MoSe2V (P-3m1) by MACE-MPA-0 (machine-learned potential) -> average volume per atom 16 Å³ per atom